chlorine at the (001) twist boundary (Σ5) of fcc rhodium (substitutional at Rh site, 1.38 solute atoms/nm²) was studied in DFT-r2SCAN, where its minimum Cl–Rh separation equals 2.25 angstrom, its QTAIM (Bader) atomic charge of the Cl solute equals -0.40 e and its extra boundary-normal displacement of the grains compared with the clean boundary (positive = expansion) equals 0.03 angstrom.
Within HISS, (O2)_i in a-GaZnO (Ga:Zn = 1:1) (at a site next to a void, relaxing in charge state 0 to triplet O2 with one O–Zn bond of 2.46 Å and the other O not bonded to any metal) (remark: a learned potential made the glass; not checked against measurements, and a related check on crystals missed; one site in one model) is found to have an effective electron correlation energy (U) of -0.15 eV.
Within HSE06-D3(BJ)//r2SCAN+rVV10 with a CCSD(T) cluster correction, the reaction Si2H6(g) → SiH3* + SiH3* (dissociative adsorption; SiH3 goes to the Si atom and SiH3 to the Sn atom) at the two atoms of one dimer (bare Si and bare Sn) on Si(001)-(2×1):H surface, apart from the reacting sites (cell cross-section 2.36 nm² parallel to the surface) (remark: r2SCAN+rVV10 missed its lab check on barriers; one fragment hasn't reached its own site) is found to have an E_a (relative to the adsorbed state) of 0.48 eV, an apparent activation energy (TS relative to the separated reactants) of -0.08 eV and an overall reaction barrier, maximum energy rise from any state to a subsequent state of 0.48 eV.
Within r2SCAN+rVV10, an unsupported (0001) slab of corundum-type α-Al2O3 (space group R-3c) containing 8 cation layers (orientation given for a 4.8 × 4.8 × 13.0 Å bulk cell, top and bottom each with 1 × (O exchanged for 2 F) per 20 Å²) (remark: not checked against measurements) is found to have a bulk-referenced out-of-plane strain between cation planes 1 and 2 (labeled from the surface, two-face average) of -7.1 %, a bulk-referenced out-of-plane strain between cation planes 2 and 3 (labeled from the surface, two-face average) of 2.8 %, a bulk-referenced out-of-plane strain between cation planes 3 and 4 (labeled from the surface, two-face average) of -0.2 % and a bulk-referenced out-of-plane strain between cation planes 4 and 5 (labeled from the surface, two-face average) of -0.1 %.
Within HSE06 + one-dimensional multiphonon theory, a vacancy of O next to a vacancy of O in InGaZnO4 in P2/m (with its cations ordered, on the O site with 1 Ga + 3 In neighbours at a mean 2.15 Å and the O site with 1 Ga + 3 In neighbours at a mean 2.15 Å, net spin 1 μB at charge +3 and 0 μB at charge +2) (remark: one charge is never the lowest (negative U); near or past the s-wave limit, so it only shows fast capture; such values missed their lab check badly, and real capture can be far faster) is found to have an electron-capture cross section of the +3 charge state at 300 K, direct multiphonon process of 1.5e-13 cm², an electron-capture cross section of the +3 charge state at 150 K, direct multiphonon process of 1.1e-13 cm², an electron-capture cross section of the +3 charge state at 450 K, direct multiphonon process of 2.3e-13 cm², a nonradiative electron capture coefficient at 300 K, direct multiphonon emission, for a center initially in charge state +3 of 3.5e-06 cm³/s and a thermal activation energy of σ_n near 300 K, electron capture at q = +3 of 0.02 eV.
Within RPBE, V on Co's site at the basal ⟨a⟩ edge dislocation in Co (cobalt) in P6_3/mmc (b = 1/3⟨11-20⟩, line direction ⟨1-100⟩, slip plane (0001), one defect per 8.7 Å of dislocation line) is found to have a V nearest-neighbour distance at the dislocation core of 2.48 angstrom, a q_Löwdin(V) at the dislocation core of 0.18 e, a local magnetic moment of V at the dislocation core (Hirshfeld partitioning) of 1.44 μB, a distance from the dislocation core center to the most stable site of 4.3 angstrom and an excess Voronoi cell volume at its preferred segregation site in the solute-free core of 6.7 %.
Within r2SCAN+rVV10, a C atom (bonded to H, O and 2 C; one of 4 alike) of gaseous tetraisopropoxotitanium (Ti(OiPr)4) (molecule in isolation) is found to have an interatomic distance between bonded C and H atoms of 1.10 angstrom, an interatomic distance between bonded C and O atoms of 1.41 angstrom and a d(C–C) of 1.52 angstrom.
Within r2SCAN+rVV10 on r2SCAN geometries, one impact of a neutral 75 eV Ar atom on uncovered Cu(111) substrate (impact along the surface normal, target point offset 0.1 Å from the highest Cu, initial lateral distances 0.10 Å to top Cu and 1.36 Å to subsurface Cu (2.1 Å deep), substrate temperature 0 K, at the time of maximum force on the incident particle) (remark: not checked against measurements; the pseudopotentials make the closest collision's repulsion too high; one trajectory, not a mean) is found to have an E_pot relative to the resting slab plus the isolated projectile of 46.54 eV.
Within r2SCAN with semicore states, an O atom (bonded to 2 In and 2 Zn at 1.95 to 2.51 Å) in amorphous In-Ga-Zn-O (In:Ga:Zn = 2:1:2) (quenched structure 3, no defects) (remark: such values missed their lab check; a learned potential made the glass) is found to have a nuclear quadrupole coupling constant C_Q of ¹⁷O of -3.79 MHz.
Within r2SCAN+rVV10, lithium- and indium-codoped wurtzite ZnO, with 8.33% and 8.33% of cation sites occupied, respectively (fully relaxed, single Zn40Li4In4O48 SQS) (remark: not checked against measurements) is found to have a c-axis longitudinal speed of sound under open-circuit conditions of 5.77 km s⁻¹.
SiCl2F2 adspecies on the Si termination of TaSi2(10-12) was studied in r2SCAN+rVV10//rev-vdW-DF2 (remark: the same calculation in rev-vdW-DF2 missed its lab check on binding energies), where its adsorption free energy in the harmonic approximation at 200 °C and 10 Pa equals 0.85 eV, its adsorption free energy in the harmonic approximation at 300 °C and 10 Pa equals 1.09 eV and its adsorption free energy in the harmonic approximation at 400 °C and 10 Pa equals 1.32 eV.
Within r2SCAN+rVV10, interstitial N inside the layer in free-standing monolayer WSi2N4 is found to have a favoured charge state q for E_F in the middle of the gap of -1 e.